Simulation summary

With r2SCAN, we obtain for orthorhombic BiO7Y3 (Cmcm) a r2SCAN gap without the coupling of 1.92 eV.
Calculations on rhombohedral Ba3MgO6Rh (R-3c) with r2SCAN shifted to the HSE06 gap yield a refractive index at 589 nm (across c) of 1.89 and a refractive index at 589 nm (along c) of 0.97.
With HSE06, we obtain for triclinic LiMnO8P2 (P-1) a calculated least direct gap of 2.31 eV.
With r2SCAN, we obtain for orthorhombic Al3CaIr2 (Cmcm) a field gradient Vzz (Ca) of -2.69 ×10²¹ V/m², a field gradient's asymmetry (Ca) of 0.00, a quadrupole coupling size (Ca) of 2.65 MHz and a highest NQR line (Ca) of 0.568 MHz.
With r2SCAN+rVV10, we obtain for monoclinic Ac6AsP5 (C2/m) a calculated band gap of 0.32 eV.
Calculations on monoclinic Br6ScY (C2) with r2SCAN+rVV10 yield an energy above hull of 4 meV/atom, a cohesive energy of 4.22 eV/atom and a density of 3.95 g/cm³.
With HSE06, we obtain for monoclinic AgRaS3Y (C2/m) a calculated band gap of 1.99 eV.
With r2SCAN, we obtain for orthorhombic AlGaIrRu (Pmmm) a mean Bader charge (Ru) of -1.16 e, a mean Bader charge (Ir) of -1.74 e, a mean Bader charge (Ga) of 0.71 e and a mean Bader charge (Al) of 2.19 e.
Calculations on hexagonal GdH2I4U (P-6m2) with r2SCAN+rVV10 yield a mean electron effective mass of 1.90 electron masses.
With r2SCAN, we obtain for cubic AgInMgPd (F-43m) a plasma frequency of 8.19 eV, a rms Fermi velocity of 12.6 ×10⁵ m/s and a resistivity times mean free path of 9.32 ×10⁻¹⁶ Ω m².
Calculations on hexagonal ClCr3O12Sr5 (P6_3) with r2SCAN+U yield a mean Bader basin volume (Sr) of 16.9 Å³, a mean Bader basin volume (Cr) of 7.7 Å³, a mean Bader basin volume (Cl) of 28.7 Å³ and a mean Bader basin volume (O) of 15.7 Å³.
Calculations on CoGa2 (Fddd) with r2SCAN yield a mean Bader charge (Co) of -0.46 e and a mean Bader charge (Ga) of 0.23 e.